At the r2SCAN level, NiIrSe6 (space group P-1) shows an electron effective mass at 8° from the a axis of 1.5 m_e, an electron effective mass at 19° from the normal to the ab plane of 1.8 m_e and a conduction-band effective mass at 18° to the b direction of 4.6 m_e.

According to r2SCAN, 19H-SiC has an electron density-of-states effective mass of 0.90 m_e, a CB effective density of states at 300 K of 2.1e+19 per cm³, an energy distance from the lowest conduction band to the next of 0.06 eV, an effective mass of holes of 1.6 m_e, a hole DOS mass mdh of 2.2 m_e and a NV (300 K) of 8.4e+19 per cm³. As measured, SiC (α, P63mc) has a hole mass of 1 m_e (weighted average).